First-principles data

We ran hybrid DFT (HSE06) on a 2D sheet of SSb3Sc3Se2Te6 (remark: doubtful: it includes the strain energy of another functional's geometry) and found that its energy of mixing from ScSbSeTe2 and ScSbSTe2 as such sheets is 0.644 meV/atom.